Simulation summary

We ran r2SCAN+rVV10 on one Bi adatom on free-standing monolayer 1H-MoS2 with one Mo replaced by Re (at the highest point of the minimum-energy path through the sheet) and found that its atom–sheet distance, measured from the sheet's mid-plane is 1.13 angstrom, its Bi Bader charge is 0.92 e, its Hirshfeld moment on Bi is 0.00 μB, its total spin moment of the cell is 0 μB, its shortest Bi–S distance d_min is 2.49 angstrom and its shortest Bi–Re distance d_min is 2.71 angstrom.
We ran DFT-r2SCAN on an O atom (bonded to 1 In, 2 Ga and 1 Zn; 2.85 Å from the defect) at an O vacancy holding two H (charge +2; as one H on metal and a hydroxyl; the missing O was bonded to 1 In, 1 Ga and 1 Zn; nearest metals Zn at 1.9 Å, Ga at 2.0 Å, In at 2.5 Å, Ga at 2.7 Å and Ga at 3.1 Å) in non-crystalline InGaZnO4 (remark: not checked against measurements; a learned potential made the glass; without the cell's charged background, about 0.2 eV higher per unit of positive charge; with the core hole its sign may differ) and found that its initial-state O 1s core-level binding energy shift relative to the O average in the defect-free film is -0.02 eV and its initial-state O 1s core-level binding energy shift relative to the same atom in the defect-free structure is 0.05 eV.
We ran transition-state theory on r2SCAN+rVV10 on the reaction Ge (adatom) + In (top layer) → Ge (top layer) + In (adatom) (an adatom's exchange into the top layer) on clean InN(10-10) (1.61 nm² cell) (remark: not checked against measurements) and found that its lg(k/s⁻¹) at 400 °C is 7.0, its lg(k/s⁻¹) at 550 °C is 7.9 and its lg(k/s⁻¹) at 700 °C is 8.6.
When interstitial H in amorphous In-Ga oxide (In:Ga = 1:5) (180-atom sample no. 6) is calculated with DFT-HSE06 (remark: a learned potential made the glass; not checked against measurements; the RPA puts such levels lower in energy), the E_CBM − ε(+1/-1) for the lowest-energy site at each q (hydride only at q = -1) is -0.69 eV and the (+1/-1) charge transition level below the conduction band minimum, between the most stable site of each charge state is -0.41 eV.
We ran BEEF-vdW on rev-vdW-DF2 geometries on an ordered monolayer of the sulfonic acid C10H5F17O3S (R-SO3H → RSO3* + H*, R = 1H,1H,2H,2H-perfluorodecyl, H* on a surface anion) on clean (0001) facet of α-phase Al2O3 (remark: not checked against measurements; a small difference, which magnifies errors; at one density or more, a surface atom has sunk, which raises the work function, and another form may be as low) and found that its ΔE per added molecule (2.04 → 2.56 molecules/nm², ΔE < 0 favorable) is -2.8 eV.
When the monocation [Sn(CH3N5)(OH)(H2O)2]⁺ in water solution (distorted seesaw, singlet, ligand bound by 1 ring N, protonated at ring N; ligand, in any protonation state: 5-aminotetrazolate) is calculated with ωB97M-V/SMD//B3LYP-D4 with no outer waters, the intrinsic atomic orbital (IAO) charge of the Sn atom is 1.11 e, the intrinsic atomic orbital charge on the 5-aminotetrazolate ligand is 0.21 e, the sum of IAO atomic charges over the OH ligand is -0.56 e, the average intrinsic atomic orbital (IAO) charge per coordinated water molecule is 0.12 e and the partial charge on the most positive H atom from intrinsic atomic orbital analysis is 0.429 e.
When near-interface Si dangling bond (back bonds: 2 Si, 1 O) in SiO2 on Si(001) (1.2 Å into the Si from interface 1, total charge 0, reaction: Si-H + H2O → Si-OH + H2) is calculated with DFT-HSE06 (remark: one path at one site in one model; the products have a lower arrangement; not checked against measurements), the reverse barrier is 1.15 eV and the E_FS − E_IS is 0.23 eV.
We ran scalar-relativistic r2SCAN on the Si–Te pair (neutral atoms, isolated) (sign convention: + for a positive Te end, state: lowest found) and found that its electric dipole moment μ(r = 0.25 Å) is 1.17 D, its electric dipole moment μ(r = 0.3 Å) is -1.18 D, its electric dipole moment μ(r = 0.35 Å) is -1.68 D, its electric dipole moment μ(r = 0.4 Å) is 1.31 D, its electric dipole moment μ(r = 0.45 Å) is -2.16 D and its electric dipole moment μ(r = 0.5 Å) is -1.07 D.
We ran ωB97M-V/SMD//B3LYP-D4 on TS1 for cleavage of the Si–N bond of Si(NH2)2(OH)–NHSiH3 (silicon nitride cluster model) by aqueous NH3 (3 further explicit waters, etchant at 1 mol/L, associative path; at this point: Si-N forms) and found that its Wiberg bond index of the Si–N bond to the leaving group is 0.77, its intrinsic atomic orbital partial charge on the central silicon atom is 1.77 e, its IAO-derived partial atomic charge on the N being displaced is -1.19 e and its Wiberg bond order (WBO) of the forming silicon–nitrogen bond is 0.14.
We ran r2SCAN-D4//PBE0-D3(BJ) on the gas-phase reaction MoBr4 → MoBr3 + Br and found that its ΔH_diss(298 K) of the bond is 301.0 kJ mol⁻¹.
When an extra Mg atom in densified amorphous SiO2 (Fermi level at mid-gap) is calculated with DFT-r2SCAN (remark: not checked against measurements; the glass is a bond-switching model), the equilibrium charge state is 2 e.
When (cyclopentadienyl)tris(dimethylamido)hafnium adsorbed on dehydrated a-SiO2 (1.4 free OH nm⁻², strained and exposed Si) (A = 1.45 nm² per cell) is calculated with transition-state theory on r2SCAN+rVV10 (remark: not checked against measurements; one patch of a glass that a learned potential made; the adsorbed molecule has a nearly broken bond; the slab has a lower form), the Arrhenius activation energy of molecular desorption at 250 °C is 3.36 eV, the log₁₀ of the Arrhenius prefactor for desorption of the intact molecule, in s⁻¹, at 250 °C is 23.2, the log10 k_des (k_des in s⁻¹) for desorption of the intact molecule at 150 °C is -16.8, the log10 k_des (k_des in s⁻¹) for desorption of the intact molecule at 250 °C is -9.1, the log10 k_des (k_des in s⁻¹) for desorption of the intact molecule at 350 °C is -3.9 and the log10 k_des (k_des in s⁻¹) for desorption of the intact molecule at 450 °C is -0.2.
We ran DFT-r2SCAN on a Ga atom (with a share of the trapped electrons; neighbours O at 1.89, 1.98, 2.03 and 2.04 Å; nearest metal Ga at 2.45 Å; 1.5 Å from the defect) at an O vacancy (charge 0; the missing O was bonded to 3 Ga; nearest metals Ga at 1.4 Å, Ga at 1.5 Å, Ga at 2.3 Å, Ga at 3.2 Å and Ga at 3.6 Å) in amorphous Ga2O3 (remark: not checked against measurements; a learned potential made the glass; with the core hole its sign may differ) and found that its initial-state Ga 1s core-level binding energy shift relative to the Ga average in the defect-free film is -0.51 eV and its initial-state Ga 1s core-level binding energy shift relative to the same atom in the defect-free structure is -0.04 eV.
We ran r2SCAN+rVV10 on a surface Ni atom (bonded to 5 Si, and to Mg of the adsorbate; 0.1 Å below the adsorbate-free surface's top heavy atom) beside intact adsorbed MgCp2 on bare NiSi(010), in the setting Pnma, whose b is the shortest axis (coverage 0.89 per nm²) (remark: the thin slab distorts; the surface is metastable, as it has a lower form; partly dissociated, with a bond stretched by over 18%; at best metastable, as a reacted form is lower) and found that its shortest Ni-Si bond distance is 2.27 angstrom, its largest bonded Ni–Si distance is 2.64 angstrom and its d(Ni–Mg_ads) is 2.65 angstrom.
We ran HSE06 ΔSCF on a Zr atom (bonded to 7 O at 2.06 to 2.45 Å; 2.1 Å from the defect's centre; 0.5 Å into the amorphous ZrO2 from the interface) at an O vacancy (charge +2; 0.6 Å into the amorphous ZrO2 from the interface) in a stack of amorphous ZrO2/amorphous Al2O3 heterostructure (remark: atoms' shifts narrowly missed their lab check; one small model of the interface; includes a wider rearrangement of the stack) and found that its Zr 3d CLS vs. mean BE inside defect-free a-ZrO2 is 1.28 eV.
We ran DFT-HSE06 on interstitial Mo in monoclinic HfO2 (space group P21/c) (net spin 2 μB at charge +2 and 1 μB at charge +1, in a metastable form at charge +1) (remark: such values missed their lab check) and found that its full width at half maximum of the emission band at 0 K for electron capture at charge +2 is 0.48 eV.
We ran PBEsol on HSE06 geometries on Cr on the Ga site (CrGa) in alpha-GaN (charge 0, spin 3/2, about C1 symmetry, nucleus: Ga with 4 N at 1.94 to 1.96 Å, 3.16 Å from the atom with the most spin) (remark: the isotropic part lacks core polarization) and found that its isotropic hf interaction constant a of ⁶⁹Ga is 25.9 MHz and its anisotropic part (A∥ − a_iso)/2 of the ⁶⁹Ga hyperfine interaction is 1.05 MHz.
When the gas-phase reaction BiH2(iBu) → BiH + isobutane is calculated with PBE0-D3(BJ) (remark: not checked against measurements; the products need a change of spin), the one-step enthalpy of the transition state relative to the reactants at 298 K is 140.2 kJ mol⁻¹ and the single-step entropy of activation, ΔS‡, at 298 K and 1 bar is 0 J/(mol K).
We ran ωB97X-D3(BJ) on gaseous RhCl(NH2)⁻ (triplet, anion of: amidochlororhodium) and found that its zero point energy (ZPE) is 0.654 eV, its lowest harmonic frequency is 91 1/cm and its maximum harmonic wavenumber ν̃_max is 3630 1/cm.
We ran harmonic transition-state theory on r2SCAN+rVV10//rev-vdW-DF2 on the reaction Ir(acac)(CO)2* → Ir(CO)2* + acac* on Ir(111) precovered with 1.2 acac per nm² (1.61 nm² cell, acac: acetylacetonate) (remark: the same calculation in rev-vdW-DF2 missed its lab check on clean surfaces' barriers; the saddle has no imaginary mode on a rigid slab; DFT didn't follow the whole path; may be too fast, as any rise to the separated fragments isn't counted) and found that its log10(k_1/s⁻¹), forward step, T = 200 °C is 2.0, its log10(k_1/s⁻¹), forward step, T = 300 °C is 3.8, its log10(k_1/s⁻¹), forward step, T = 400 °C is 5.0 and its log₁₀ of the reaction probability per gas-surface collision at 300 °C, without blocking by the layer is 0.0.
We ran LAK on r2SCAN geometries on an H atom (of a hydroxyl; nearest O at 0.992 and 1.68 Å; its O has Ga at 1.99 Å (which has 5 O), In at 2.23 Å (6 O)) at interstitial H (charge -1; as a hydroxyl; nearest metals Ga at 2.5 Å, In at 2.6 Å, In at 2.7 Å, Ga at 2.8 Å and In at 3.1 Å) in amorphous phase of In-Ga-Zn-O with 4:1:1 cation stoichiometry (remark: such values missed their lab check, which had only other elements; a learned potential made the glass; metals trap two of the electrons, and in HSE06 such forms are almost never as stable as charge +1; includes a lasting rearrangement of the glass) and found that its C_Q (e²qQ/h) of ²H is 0.205 MHz and its electric-field-gradient (EFG) asymmetry η is 0.04.
We ran r2SCAN+rVV10 on a slab model of the antipolar orthorhombic Pbca ZrO2 (011) surface (free-standing, 5 cation layers) (pristine surface, indexed using lattice parameters 10.1, 5.3 and 5.1 Å) (remark: not checked against measurements; the k-mesh can miss a band edge) and found that its mean ionization potential (IP) of the top and bottom surfaces is 6.39 eV, its mean electron affinity of the two faces is 2.34 eV and its computed band gap E_g (counting any surface states) is 4.0 eV.
When an interstitial Ag atom in hydrogenated amorphous silicon containing 10 at.% hydrogen (defect charge -1, energetically preferred site of each cell, arithmetic mean over cells) is calculated with DFT-r2SCAN (remark: a learned potential made the glass), the total spin moment of the cell is 0 μB.
We ran r2SCAN with half a core hole on an O atom (neighbours Zn at 2.00 Å (which has 4 O), Zn at 2.02 Å (4 O), In at 2.18 Å (5 O), In at 2.25 Å (6 O); 2.7 Å from the defect) at an O vacancy (charge 0; the missing O was bonded to 2 Ga and 1 Zn; nearest metals Ga at 1.4 Å, Ga at 1.7 Å, Zn at 2.0 Å, Zn at 3.0 Å and In at 3.2 Å) in amorphous phase of In-Ga-Zn-O with 2:1:2 cation stoichiometry (broadening width 1 eV, energies corrected to reproduce the experimental peak in ZnO) (remark: not checked against measurements; a learned potential made the glass) and found that its O K-edge XAS peak cross-section (1st of 3 peaks) is 1.06 Mb, its O K-edge XANES peak height (absolute cross section, 2nd of 3 peaks) is 1.02 Mb and its photoabsorption cross-section σ at the 3rd of 3 O K-edge peaks is 0.39 Mb.